Simulation summary

With DFT (PBEsol), we obtain for ZnAu2Sn (Fm-3m) a lowest zone-centre optic mode frequency (negative when imaginary) of 63.46 1/cm.

Calculations on orthorhombic PbZnS$_2$ (Pmn2$_1$) (at 1 GPa) with rVV10 yield a lowest zone-centre optic mode frequency (negative when imaginary) of 20.54 1/cm.

Calculations on tetragonal Pb$_2$C (I$\bar{4}$m2) with optB86b-vdW yield a formation enthalpy of 1.08 eV per atom.

Calculations on cubic Zr$_4$Rh$_4$AsP$_3$ (P$\bar{4}$3m) with DFT (r2SCAN) yield a hole effective mass m$_h$* harmonically averaged over directions of 0.347 m_0, a highest Gamma-point phonon wavenumber of the calculated cell of 298.9 1/cm and a mixing energy relative to ZrRhAs and ZrRhP in the F$\bar{4}$3m structure of 3.466 meV per atom.

With DFT (r2SCAN), we obtain for beta-CoGa (at 9 GPa) a bulk elastic modulus of 243 GPa.

With DFT (PBEsol), we obtain for tetragonal Hf$_5$Pt$_3$ (P$\bar{4}$m2) a lowest zone-centre optic mode frequency (negative when imaginary) of 66.55 1/cm.

With PBEsol+SOC, we obtain for tetragonal Cr$_3$FeAl$_4$ (P4/mmm) (remark: not the ground state) a magnetization M of 1.06 Bohr magnetons per atom.

With hybrid DFT (HSE06), we obtain for AgIn2AsS2 (I-4m2) (at 2 GPa) (remark: without LO-TO splitting) a highest-frequency Γ mode without LO–TO splitting of 310 1/cm.